## hydroxylated anatase TiO2(001) at a terminal OH coverage of 4.7 nm⁻², surface Ti atom (bonded to 5 O, and to O of the adsorbate; 1.6 Å below the adsorbate-free surface's top heavy atom) beside the adsorbed product of the step O-Ti(NMe2)3* + O3 → O-Ti(NMe2)2(NMeCH2-OOOH)* (earlier: Ti(NMe2)4 binds at O-H and loses NMe2 as HNMe2), coverage 0.78 per nm²
HSE06 ΔSCF on r²SCAN+rVV10 geometries results
remark: its lab check passed, but had no case like this; the real surface's full reconstruction is left out; its calibration, in a metal, may not carry over; the product may have lower forms; less sure, as electrons probably drifted into a level that the hole pulls down; less sure for a transition metal in a compound
core-level Ti 2p3/2 binding energy (from the vacuum level of the adsorbate-free surface, calibrated to one measured line): 463.76 eV

## bare TiN(100), surface Ti atom (bonded to 5 N, and to S of the adsorbate; level with the adsorbate-free surface's top heavy atom; one of 2 alike) beside the adsorbed product of the step H2S → SH* + H* (H2S dissociates at a bond to H), coverage 0.86 per nm²
RPBE ΔSCF on r²SCAN+rVV10 geometries results
remark: its lab check passed, but had no case like this; its calibration, in a metal, may not carry over; the product may have lower forms
core-level Ti 2p3/2 binding energy (from the Fermi level, calibrated to one measured line): 455.00 eV

## clean C54-TiSi2(001) slab, surface Ti atom (bonded to 8 Si, and to S of the adsorbate; 0.1 Å below the adsorbate-free surface's top heavy atom) beside reacted SOCl2 (split into S (on Si and Ti), O (on Si and Ti) and 2 × Cl (on Ti)), coverage 0.64 per nm²
PBEsol ΔSCF on r²SCAN+rVV10 geometries results
remark: its lab check passed, but had no case like this; the thin slab distorts; the surface is metastable, as it has a lower form; its calibration, in a metal, may not carry over; other products may be lower
core-level Ti 2p3/2 binding energy (from the Fermi level, calibrated to one measured line): 453.79 eV